Calculated properties

1. Ta2Pt3S2Se8 [#2]: SOGGA11 density of states within about 0.4 eV of the Fermi energy 0.303 states/eV per atom